1. a-InGaZnO4 (cooling rate 270 K/ps), O atom (bonded to 3 In and 1 Zn; 3.52 Å from the defect) at interstitial H (charge +1; as a hydroxyl; nearest metals Zn at 2.2 Å, Ga at 2.4 Å, Zn at 2.6 Å, Zn at 2.7 Å and In at 2.7 Å): HSE06 on r2SCAN geometries (remark: such values missed their lab check; a learned potential made the glass) quadrupole coupling C_Q of ¹⁷O -1.93 MHz
2. bare Co(0001) surface, Cl atom (in Cl2Si; bonded to Si; one of 2 alike) of reacted SiH2Cl2 (split into Cl2Si (on Co) and 2 × H (on Co)), 1.19 nm⁻² coverage: PBEsol ΔSCF on r2SCAN+rVV10 geometries (remark: its lab check passed, but had no case like this; other products may be lower) core-level Cl 2p3/2 binding energy (from the Fermi level, calibrated to one measured line) 198.98 eV
3. Mo–Tl pair (neutral atoms, isolated), lowest state found, E(AB) − E(A) − E(B): scalar-relativistic PBE0 (remark: not checked against measurements) interaction energy (0.4 Å apart) 7767.1 eV, interaction energy (0.45 Å apart) 5420.1 eV, interaction energy (0.5 Å apart) 3876.7 eV, interaction energy (0.6 Å apart) 2136.3 eV, interaction energy (0.7 Å apart) 1247.0 eV, interaction energy (0.8 Å apart) 741.2 eV
4. amorphous Si3N4 with 4.3 NH2 and 4.3 NH per nm², HfCl4 adsorbed on a full inhibitor layer of dichlorodimethylsilane (bound by SiMe2Cl2 + H* → SiC2H6Cl* + HCl; 2.6 per nm²), less one molecule per cell,, 1.16 nm² cell, gas at 10 Pa: transition-state theory on HSE06-D3(BJ)//r2SCAN+rVV10 (remark: not checked against measurements; one patch of a glass that a learned potential made; the slab has a lower form; with estimated vibrations) log10 of the equilibrium fractional coverage by the intact molecule, ignoring reactions (250 °C) 0.0
5. gas-phase reaction WF5 + NH3 → WF4(NH2) + HF: transition-state theory on PBE0-D3(BJ)//ωB97M-V (remark: not checked against measurements; the reactants first form a complex; the barrier from the reactants' complex may be much higher) log10 of the rate per molecule in s⁻¹ under 100 Pa of the co-reactant (200 °C) 3.1, log10 of the rate per molecule in s⁻¹ under 100 Pa of the co-reactant (300 °C) 2.9, log10 of the rate per molecule in s⁻¹ under 100 Pa of the co-reactant (400 °C) 2.8
6. breaking of the Si–O bond in the SiO2 model compound Si(OSiH3)3-OH by HF combined with H3PO4 under aqueous conditions, associative mechanism, 3 additional explicit waters, preformed etchant complex at 1 mol/L: LC-ωPBE-D3(BJ)/SMD//B3LYP-D4 (remark: this method missed its lab check) Gibbs energy barrier at 25 °C (largest rise from the reactants or any minimum reached first) 55.6 kJ/mol, log10 of the Eyring rate per bond in s⁻¹ (25 °C, 1 mol/L of preassociated etchant) 3.0
7. a shorted capacitor of polar (Pca21) Hf0.5Zr0.5O2 (111) between Ru(0001) electrodes, 6 cation planes thick, ordered alloy, hcp Ru strained to fit the film, abrupt single-domain model, polarization counted from cubic fluorite, with Al in place of all the outermost cations and 1/2 O removed for each outermost cation at its top interface: PBEsol on r2SCAN+rVV10 geometries (remark: not checked against measurements) difference between the polarities in the two interfaces' mean electron barrier (polarized up minus down) -0.13 eV, energy difference between the polarities (polarized up minus down) -0.18 J/m²
8. gaseous InF2I⁺, doublet, cation of: difluoroiodoindium: ωB97X-D3(BJ) harmonic wavenumber (mode 1 of 6 in ascending order) 51 cm-1, harmonic wavenumber (mode 2 of 6 in ascending order) 118 cm-1, harmonic wavenumber (mode 3 of 6 in ascending order) 122 cm-1, harmonic wavenumber (mode 4 of 6 in ascending order) 166 cm-1, harmonic wavenumber (mode 5 of 6 in ascending order) 635 cm-1, harmonic wavenumber (mode 6 of 6 in ascending order) 721 cm-1
9. tin adatom on a free-standing trigonal-prismatic (2H) MoSe2 monolayer: dielectric-dependent range-separated hybrid r2SCAN most stable charge with Fermi level in mid gap 0.00 e, highest stable charge 2 e, lowest stable charge 0.00 e
10. 3-layer stack of InSe in AbbA BccB AbbA stacking, registry given bottom first, anions in caps: r2SCAN+rVV10 (remark: not checked against measurements) mean electrostatic potential at layer 2's atoms minus layer 1's (from the bottom) 10.7 mV, electron transfer upward from layer 1 to layer 2 0.24 ×10¹² cm⁻², mean electrostatic potential at layer 3's atoms minus layer 2's (from the bottom) -10.7 mV, electron transfer upward from layer 2 to layer 3 -0.24 ×10¹² cm⁻²
11. acid dissociation [TaO(OH)3(H2O)2] ⇌ [TaO(OH)4(H2O)]⁻ + H⁺ in water: PBE0-D3(BJ)/SMD//B3LYP-D4 with 12 explicit outer waters (remark: the same calculation in ωB97M-V/SMD missed its lab check; the method's mean absolute error on like measurements is 2.2 log units) pKa at 25 °C 6.8
12. H2* + Cl* → HCl* + H* on the mixed aluminum–rhodium-terminated (110) surface of RhAl: optB88-vdW//rev-vdW-DF2 (remark: not checked against measurements) reaction energy (each species adsorbed separately) 1.00 eV
13. HfIr3 (Pm-3m): DFT (PBEsol) (remark: not checked against measurements) Fermi surface area summed over both spins 39.0 Å⁻², mean Fermi velocity 5.93 ×10⁵ m/s, density of states at the Fermi level 0.774 states/(eV atom)
14. the gas-phase dissociative electron attachment e⁻ + Si(iPr)Cl2 → Si(iPr)Cl + Cl⁻: CCSD(T)//ωB97X-D3(BJ) (remark: not checked against measurements) thermochemical threshold energy at 0 K -0.17 eV
15. CNH_ads → CN_ads + H_ads on silicon-terminated Mo5Si3(110): RPBE//rev-vdW-DF2 (remark: not checked against measurements) reaction energy (each species adsorbed separately) -0.45 eV
16. Rh (#225), Rh-site Cr impurity at the edge dislocation (b = 1/2⟨110⟩), slip vector 1/2⟨110⟩ on (111), line sense along ⟨112⟩, one defect per 9.3 Å of dislocation length: DFT (PBEsol) (remark: the same calculation in r2SCAN missed its lab check in other metals) binding energy to the dislocation (positive if they attract) 0.19 eV
17. 4H-SiC (P63mc), La on C's site, 4H polytype, hexagonal (h) C site, charge -1, La relaxed off the site, no free-carrier scattering, 1e20 defects/cm³, averaged over directions: r2SCAN + T-matrix and Boltzmann transport (remark: this method missed its lab check on dopants that give free carriers) lattice thermal conductivity at 300 K (with only the defect's mass change) 148 W/(m K)
18. bare W(110), reaction [C4H10O3P]H* + Hf(NEtMe)4 → [C4H10O3P]Hf(NEtMe)3* + HNEtMe (Hf(NEtMe)4 = tetrakis(ethylmethylamido)hafnium) at a full inhibitor layer of butylphosphonic acid (bound by BuPO3H2 → PC4H10O3* + ½ H2; 5.4 per nm²), 1.48 nm² cell, gas at 10 Pa: transition-state theory on r2SCAN+rVV10 (remark: not checked against measurements; from a constrained structure, not a true saddle; with estimated vibrations) Arrhenius activation energy of the reaction from the adsorbed state (250 °C) 5.72 eV, log10 of the prefactor of the reaction from the adsorbed state in s⁻¹ (250 °C) 9.4, log10 of the rate constant of the reaction from the adsorbed state in s⁻¹ (250 °C) -45.7, log10 of the reaction probability per collision (250 °C) -60.3
19. a-InGaO (In:Ga = 1:1), 11 O atoms (those within 4 Å of the defect) at an O vacancy holding one H (charge -1; as H on metal; the missing O was bonded to 3 In; nearest metals In at 1.6 Å, In at 2.1 Å, Ga at 3.1 Å, In at 3.5 Å and In at 3.6 Å): DFT (r2SCAN) (remark: not checked against measurements; a learned potential made the glass; it may ionize in a larger cell; metals trap two of the electrons, and in HSE06 such forms are almost never as stable as charge +1; without the cell's charged background, about 0.2 eV higher per unit of positive charge) mean initial-state O 1s binding-energy shift (relative to the same atoms without the defect) -0.12 eV
20. gas-phase dissociative electron attachment e⁻ + SnH2(tBu) → SnH(tBu)⁻ + H: B2GP-PLYP-D3(BJ)//ωB97X-D3(BJ) (remark: not checked against measurements) thermochemical threshold energy at 0 K 0.88 eV
21. the aqueous reaction CH3C(O)OOH + SiHF2(SiH3) → CH3COOH + SiF2(OH)(SiH3), undissociated molecules at 1 mol/L in pure water, no explicit solvent: PBE0-D3(BJ)/SMD//B3LYP-D4 (remark: checked against only a few measurements) Gibbs energy of reaction at 25 °C -449.0 kJ/mol
22. otherwise uncovered (2×1) Si(001) with SB steps in the rebonded configuration, reaction CH3* + H* → CH4(g) (recombinative desorption) at the two atoms of the upper terrace's last dimer (Si-CH3 and Ge-H), 4.73 nm² surface cell: rev-vdW-DF2//r2SCAN+rVV10 (remark: r2SCAN+rVV10 missed its lab check on barriers; a structure isn't fully relaxed; its electronic state is in doubt; the steps were kept buckled, though a level form with spins is lower in some methods) reverse barrier (from the adsorbed products) 1.18 eV
23. dissociation of gaseous BN into N and B atoms, parent molecule: boron mononitride: ωB97M-V//ωB97X-D3(BJ) (remark: not checked against measurements) bond dissociation energy at 0 K 4.56 eV
24. Sn-doped 4H-SiC (P6₃mc, 3.0×10²¹ cm⁻³, 6.25% of Si sites substituted), dopants: neutral and periodic, site: hexagonal, neighbors: 4 C, lattice: undoped r2SCAN, site symmetry: 3m, SOC: off: DFT (r2SCAN) (remark: not checked against measurements; another form is close in energy, and other methods may prefer it) number of free carriers per dopant in the host's bands 0.00
25. an adlayer of SiH3 on Cu(111), 0.9 nm² cell: RPBE//rev-vdW-DF2 (remark: at best metastable in rev-vdW-DF2) mean formation energy per adsorbate (8.9 per nm², against SiH4(g) and H2(g)) 0.71 eV
26. gas-phase dissociative electron attachment e⁻ + Ru(EtCp)Me(CO)2 → RuMe(CO)2⁻ + EtCp: ωB97M-V//ωB97X-D3(BJ) (remark: not checked against measurements) thermochemical threshold energy at 0 K 2.46 eV
27. dissociative (e,2e) reaction of gas-phase SnH2(SiH3) leading to atomic H and rearranged SnH(SiH3)⁺: CCSD(T)//ωB97X-D3(BJ) (remark: not checked against measurements) thermochemical threshold energy at 0 K 9.53 eV
28. reaction PhEt* → cyclo[C(CHCH3)CHCHCHCHCH]* + H* on Ru(10-11), PhEt: ethylbenzene: r2SCAN+rVV10//rev-vdW-DF2 (remark: the same calculation in rev-vdW-DF2 missed its lab check) activation barrier from the adsorbed reactant 0.09 eV, energy of the transition state relative to the gas-phase reactant -3.17 eV
29. orthorhombic antipolar Hf0.5Zr0.5O2 (space group No. 61, Pbca) containing magnesium on 3.12% of its cation sites and charge-balancing oxygen vacancies on 1.56% of its O sites, 0 GPa, Zr16Hf15MgO63 quasirandom supercell, single configuration: DFT (r2SCAN) (remark: not checked against measurements) energy relative to the polar Pca21 phase -10.0 meV per formula unit
30. a-InGaZnO (In:Ga:Zn = 1:4:1), In atom (bonded to 4 O; to 5 O without the defect; 2.72 Å from the defect) at an O vacancy (charge +2; the missing O was bonded to 1 In and 2 Ga; nearest metals Ga at 2.6 Å, In at 2.7 Å, Ga at 3.1 Å, Ga at 3.3 Å and Zn at 3.4 Å): HSE06 on r2SCAN geometries (remark: such values missed their lab check, which had only other elements; a learned potential made the glass; includes a lasting rearrangement of the glass) quadrupole coupling C_Q of ¹¹⁵In 261 MHz
31. substitutional fluorine impurity (F_O) in amorphous In-Ga-Zn-O of composition In:Ga:Zn = 1:3:6, O site with original O–Zn bond lengths of 1.97, 1.97, 1.98 and 2.07 Å, E_F at the CBM, referenced to ½F2 and ½O2: hybrid DFT (HSE06) (remark: a learned potential made the glass; not checked against measurements; one site in one model; the ion has left its site, so it's more like an interstitial near a neutral vacancy) formation energy (charge -1) 0.22 eV
32. CH3O* → CH3* + O* on Ir(111): harmonic transition-state theory on r2SCAN+rVV10//rev-vdW-DF2 (remark: the same calculation in rev-vdW-DF2 missed its lab check on barriers) log10 of the forward rate constant in s⁻¹ (200 °C) -2.0, log10 of the forward rate constant in s⁻¹ (300 °C) 0.6, log10 of the forward rate constant in s⁻¹ (400 °C) 2.5, log10 of the backward rate constant in s⁻¹ (300 °C, per site at unit coverages) -4.6